Computed values

According to B2GP-PLYP-D3(BJ)//ωB97X-D3(BJ), the gas-phase dissociative ionization e⁻ + Nb(NtBu)H → Nb(NtBu)⁺ + H + 2 e⁻ (remark: not checked against measurements) has a thermochemical threshold energy at 0 K of 9.20 eV. At the LAK + defect scattering theory level, P on Si's site in NiSi2 (space group Fm-3m) (remark: not checked against measurements; the real crystal may never be dilute in its defects) shows a residual resistivity in the dilute limit of 4.28 μΩ cm per at.%. According to harmonic transition-state theory on rev-vdW-DF2, the decomposition of surface-bound SiHCl2 to surface-bound SiCl2 and hydrogen adatom on Cu(111) (remark: this method missed its lab check on barriers) has a log10 of the forward rate constant in s⁻¹ (200 °C) of 11.5, a log10 of the forward rate constant in s⁻¹ (300 °C) of 11.8, a log10 of the forward rate constant in s⁻¹ (400 °C) of 12.1 and a log10 of the backward rate constant in s⁻¹ (300 °C, per site at unit coverages) of 11.0. According to r2SCAN+rVV10, coherently strained Ag on Ti(0001) (remark: this method missed its lab check on wetting; the slab's magnetism may be an artefact) has an energy per atom to add monolayer 1 from the unstrained bulk metal (negative if it wets) of -0.36 eV, an energy per atom to add monolayer 2 from the unstrained bulk metal of -0.03 eV, an energy per atom to add monolayer 3 from the unstrained bulk metal of 0.06 eV, a change in surface energy from the first monolayer, against the bulk metal of -0.79 J/m², a binding energy per atom of the first monolayer against free atoms (positive if bound) of 3.54 eV and an energy per atom to bury the first monolayer under the substrate's top layer of 0.86 eV. At the r2SCAN ΔSCF on r2SCAN+rVV10 geometries level, a C atom (in C2H7AlN; bonded to 3 H and C) of the adsorbed product of the step N-AlEt2* + NH3 → N-AlEt(NH2)* + C2H6 (earlier: AlEt3 monomer binds at N-H and loses Et as C2H6) on β-Si3N4 (0001) with surface densities of 6.0 nm⁻² for NH2 and 6.0 nm⁻² for NH (adsorbate coverage of 0.67 per nm²) (remark: its lab check passed, but had no case like this; the product may have lower forms) shows a core-level C 1s binding energy (from the vacuum level of the adsorbate-free surface, calibrated to one measured line) of 289.00 eV. According to LAK on r2SCAN geometries, the 4H polytype of SiC (P6₃mc) with nitrogen substituted for 2.08% of its silicon atoms (1.0×10²¹ dopants per cm³) (charge-neutral periodic doping, hexagonal site bonded to 4 carbon atoms, cell fixed to the undoped r2SCAN lattice, dopant site symmetry 3m, no spin-orbit interaction) (remark: not checked against measurements; another form is close in energy, and other methods may prefer it; other states lie between the host-like edges) has a calculated change in the band gap on doping (between the host-like band edges) of 0.061 eV. According to DFT-PBEsol, the (111) surface of rhodium has a work function of 5.29 eV. According to LAK on r2SCAN geometries, a Zn atom (bonded to 4 O at 1.89 to 2.21 Å) in a-GaZnO (Ga:Zn = 1:2) (sample 2, generated by quenching, no defect introduced) (remark: such values missed their lab check; a learned potential made the glass) has a quadrupole coupling C_Q of ⁶⁷Zn of 37.8 MHz. According to DFT-r2SCAN, wurtzite AlN co-doped with Ca (8.33% of cation sites) and Hf (8.33% of cation sites) ((0001) film, +3% epitaxial strain, one Al40Ca4Hf4N48 SQS supercell, single-domain state) (remark: not checked against measurements) has a piezoelectric constant e33 of 2.44 C/m², a piezoelectric constant e31 of -0.46 C/m², a piezoelectric constant e15 of -0.12 C/m² and a piezoelectric constant e31,f of a clamped film of -1.67 C/m². At the ωB97M-V//ωB97X-D3(BJ) level, gaseous CF3CH2OCF2CHF2 (name: 1,1,2,2-tetrafluoroethyl 2,2,2-trifluoroethyl ether) shows a O 2p share of the extra electron's orbital in the fragmented anion of 71 %, a F 2p share of the extra electron's orbital in the fragmented anion of 13 %, a C 2p share of the extra electron's orbital in the fragmented anion of 10 % and a root-mean-square radius of the extra electron's orbital in the fragmented anion of 1.5 Å. At the DFT-PBEsol level, a single W adatom on monolayer MoTe2 (prior to any reaction with the substrate) (remark: the same calculation in r2SCAN+rVV10 missed its lab check; an atom lies within the surface; rests on an intact structure that is metastable against reacting with the surface) shows a binding energy against the free atom (positive if bound) of 5.53 eV. According to HSE06 on r2SCAN geometries, an O atom (neighbours In at 2.04 Å (which has 5 O), In at 2.09 Å (6 O), In at 2.20 Å (6 O); 2.33 Å from the defect) at interstitial H (charge -1; as H on metal; nearest metals In at 1.8 Å, In at 2.3 Å, In at 2.5 Å, In at 2.5 Å and In at 3.2 Å) in amorphous In2O3 (remark: such values missed their lab check; a learned potential made the glass; usually not the lowest form at this charge) has a quadrupole coupling C_Q of ¹⁷O of 4.78 MHz and a field-gradient asymmetry η of 0.29. At the transition-state theory on PBEsol with r2SCAN+rVV10's prefactor level, a single Ir adatom at an A-type step on Ir(111) with Cu in every other edge site (remark: the same calculation in r2SCAN+rVV10 missed its lab check on barriers; the added element's arrangement is assumed; the prefactor is assumed, and may be tenfold off) shows a rate per path of descending the step by exchange (25 °C) of 1.6e+06 s⁻¹, a rate per path of descending the step by exchange (100 °C) of 3e+07 s⁻¹, a rate per path of descending the step by exchange (250 °C) of 8.1e+08 s⁻¹ and a rate per path of descending the step by exchange (400 °C) of 5e+09 s⁻¹. According to ωB97M-V//ωB97X-D3(BJ), gaseous Ge(OEt)3⁺ (cation of: triethoxogermanium) has a ground-state spin multiplicity of 1. According to HSE06 at r2SCAN's lattice, the hydrogen-oxygen pair (H_i–O_As) in AlAs (charge 0, Cs symmetry, local vibrational mode: the highest of 10 found about its light atoms, mainly a stretch of Al-H) (remark: further local modes may be missing; rough, as the stretch pulls hard on its neighbours) has a harmonic wavenumber (64-site cell, one k-point) of 1619 cm-1. According to rev-vdW-DF2, MoO(PhEt) adsorbed on Mo(321) (PhEt: ethylbenzene) has a shortest bond from adsorbate Mo to surface Mo of 2.41 Å, a shortest bond from adsorbate C to surface Mo of 2.20 Å, a shortest bond from adsorbate O to surface Mo of 2.03 Å, a longest C-C bond length within the adsorbate of 1.53 Å, a Mo-C bond length within the adsorbate of 2.62 Å and a Mo-O bond length within the adsorbate of 2.08 Å.